appearance of F⁺ from gaseous CoOF under electron impact (co-products: CoO + 2 e⁻) / B2GP-PLYP-D3(BJ)//ωB97X-D3(BJ) (remark: not checked against measurements; spin-contaminated) / thermochemical reaction threshold ΔE(0 K): 23.06 eV
appearance of O⁺ from gaseous SiOCl(OH) under electron impact (co-products: SiCl(OH) + 2 e⁻) / ωB97M-V//ωB97X-D3(BJ) (remark: not checked against measurements) / thermochemical reaction threshold ΔE(0 K): 19.21 eV
electron-induced heterolysis ZrF(OH)3 → ZrF(OH)2⁺ + OH⁻ in the gas phase / r2SCAN-D4//ωB97X-D3(BJ) (remark: not checked against measurements) / thermochemical reaction threshold ΔE(0 K): 10.47 eV
gas-phase dissociative electron attachment e⁻ + WCp(CO)(NO) → WCp(NO)⁻ + CO / ωB97M-V//ωB97X-D3(BJ) (remark: not checked against measurements; far from the other functionals; a ground state's spin is unsure) / thermochemical reaction threshold ΔE(0 K): 0.87 eV
gas-phase dissociative electron attachment e⁻ + LaCl2(NEtMe) → LaCl2⁻ + NEtMe / ωB97M-V//ωB97X-D3(BJ) (remark: not checked against measurements) / thermochemical reaction threshold ΔE(0 K): 2.56 eV
dissociative electron attachment to gas-phase Pt(C2H4)(CO)2 producing Pt(C2H4)(CO)⁻ and CO / ωB97M-V//ωB97X-D3(BJ) (remark: not checked against measurements) / thermochemical reaction threshold ΔE(0 K): 0.66 eV
Pd⁺ + S⁻ ion-pair channel in gas-phase electron–PdS collisions / PBE0-D3(BJ)//ωB97X-D3(BJ) (remark: not checked against measurements; includes a large, rough spin-orbit shift) / thermochemical reaction threshold ΔE(0 K): 8.97 eV
dissociative attachment process e + SiH2Cl → H⁻ + SiHCl in the gas phase / CCSD(T)//ωB97X-D3(BJ) (remark: not checked against measurements) / thermochemical reaction threshold ΔE(0 K): 1.77 eV
gas-phase dissociative electron attachment e⁻ + SnMe3(OPh) → SnMe3⁻ + OPh / r2SCAN-D4//ωB97X-D3(BJ) (remark: not checked against measurements) / thermochemical reaction threshold ΔE(0 K): 1.24 eV
gas-phase dissociative electron attachment e⁻ + Hf(CH2Ph)Cl3 → HfCl3⁻ + CH2Ph / ωB97M-V//ωB97X-D3(BJ) (remark: not checked against measurements) / thermochemical reaction threshold ΔE(0 K): 1.71 eV
gas-phase ion-pair formation e⁻ + SiMe2Br → SiMe2⁺ + Br⁻ + e⁻ / CCSD(T)//ωB97X-D3(BJ) (remark: not checked against measurements) / thermochemical reaction threshold ΔE(0 K): 7.61 eV
appearance of H⁺ from gaseous AlH2 under electron impact (co-products: AlH + 2 e⁻) / ωB97M-V//ωB97X-D3(BJ) (remark: not checked against measurements) / thermochemical reaction threshold ΔE(0 K): 15.37 eV
gas-phase ion-pair formation e⁻ + SiCl2(NMe2) → SiCl2⁻ + NMe2⁺ + e⁻ / r2SCAN-D4//ωB97X-D3(BJ) (remark: not checked against measurements; a ground state's spin is unsure; the ion is taken intact, though it has a lower isomer) / thermochemical reaction threshold ΔE(0 K): 9.60 eV
gas-phase EI fragmentation Ge(SiCl3)Cl3 + e⁻ → [Ge(SiCl3)Cl2]⁺ + Cl + 2e⁻ / r2SCAN-D4//ωB97X-D3(BJ) (remark: not checked against measurements) / thermochemical reaction threshold ΔE(0 K): 11.56 eV
appearance of F⁺ from gaseous CF2 under electron impact (co-products: CF + 2 e⁻) / PBE0-D3(BJ)//ωB97X-D3(BJ) / thermochemical reaction threshold ΔE(0 K): 22.67 eV
gas-phase dissociative electron attachment e⁻ + iPrCpH → iPrCp⁻ + H, parent molecule: 1-isopropylcyclopentadiene / CCSD(T)//ωB97X-D3(BJ) (remark: not checked against measurements) / thermochemical reaction threshold ΔE(0 K): 1.69 eV
the gas-phase dissociative electron attachment e⁻ + Te(CF3)Cl → Te(CF3) + Cl⁻ / B2GP-PLYP-D3(BJ)//ωB97X-D3(BJ) (remark: not checked against measurements) / thermochemical reaction threshold ΔE(0 K): -1.02 eV
gas-phase dissociative ionization e⁻ + MoMeCl2 → MoCl2⁺ + CH3 + 2 e⁻ / r2SCAN-D4//ωB97X-D3(BJ) (remark: not checked against measurements) / thermochemical reaction threshold ΔE(0 K): 10.91 eV
gas-phase dissociative electron attachment e⁻ + SeMe(SH) → SeMe + SH⁻ / PBE0-D3(BJ)//ωB97X-D3(BJ) (remark: not checked against measurements) / thermochemical reaction threshold ΔE(0 K): 0.24 eV
gas-phase dissociative ionization e⁻ + NbMe2 → NbMe + CH3⁺ + 2 e⁻ / r2SCAN-D4//ωB97X-D3(BJ) (remark: not checked against measurements) / thermochemical reaction threshold ΔE(0 K): 12.77 eV
EI fragmentation PtCl(CO)2 + e⁻ → [CO]⁺ + PtCl(CO) + 2e⁻ (gas phase) / B2GP-PLYP-D3(BJ)//ωB97X-D3(BJ) (remark: not checked against measurements) / thermochemical reaction threshold ΔE(0 K): 15.12 eV
gas-phase dissociative ionization e⁻ + AlMe2(NCO) → AlMe2⁺ + NCO + 2 e⁻ / PBE0-D3(BJ)//ωB97X-D3(BJ) (remark: not checked against measurements) / thermochemical reaction threshold ΔE(0 K): 11.52 eV
gas-phase dissociative ionization e⁻ + S2 → S⁺ + S + 2 e⁻, parent molecule: disulfur / B2GP-PLYP-D3(BJ)//ωB97X-D3(BJ) (remark: not checked against measurements) / thermochemical reaction threshold ΔE(0 K): 14.61 eV
the gas-phase dissociative ionization e⁻ + CuS → Cu + S⁺ + 2 e⁻ / CCSD(T)//ωB97X-D3(BJ) (remark: not checked against measurements) / thermochemical reaction threshold ΔE(0 K): 13.12 eV
gas-phase dissociative electron attachment e⁻ + CoCl2(NCMe) → CoCl(NCMe)⁻ (rearranged) + Cl, NCMe: acetonitrile / B2GP-PLYP-D3(BJ)//ωB97X-D3(BJ) (remark: not checked against measurements; a ground state's spin is unsure) / thermochemical reaction threshold ΔE(0 K): 2.91 eV
the gas-phase dissociative ionization e⁻ + Pt(CO) → Pt + CO⁺ + 2 e⁻ / ωB97M-V//ωB97X-D3(BJ) (remark: not checked against measurements; includes a large, rough spin-orbit shift; a ground state's spin is unsure) / thermochemical reaction threshold ΔE(0 K): 16.74 eV
dissociative electron attachment to gas-phase W(CO)2(N2) producing W(CO)2⁻ and N2 / r2SCAN-D4//ωB97X-D3(BJ) (remark: not checked against measurements) / thermochemical reaction threshold ΔE(0 K): -0.02 eV
gas-phase dissociative ionization e⁻ + SbH2Et → SbHEt + H⁺ + 2 e⁻ / ωB97M-V//ωB97X-D3(BJ) (remark: not checked against measurements) / thermochemical reaction threshold ΔE(0 K): 16.26 eV
gas-phase dissociative ionization e⁻ + GaMe(OiPr) → Ga(OiPr) + CH3⁺ + 2 e⁻ / ωB97M-V//ωB97X-D3(BJ) (remark: not checked against measurements) / thermochemical reaction threshold ΔE(0 K): 10.58 eV
gas-phase EI fragmentation TaClBr + e⁻ → [TaBr]⁺ + Cl + 2e⁻ / ωB97M-V//ωB97X-D3(BJ) (remark: not checked against measurements; a ground state's spin is unsure) / thermochemical reaction threshold ΔE(0 K): 12.47 eV
gas-phase DEA reaction HfI4 + e⁻ → HfI3⁻ + I / CCSD(T)//ωB97X-D3(BJ) (remark: not checked against measurements; a ground state's spin is unsure) / thermochemical reaction threshold ΔE(0 K): 2.21 eV
gas-phase ion-pair formation e⁻ + n-C3F7OCF=CF2 → CF2OCFCF2⁺ + C2F5⁻ + e⁻, parent molecule: perfluoro(propyl vinyl ether) / ωB97M-V//ωB97X-D3(BJ) (remark: not checked against measurements) / thermochemical reaction threshold ΔE(0 K): 9.92 eV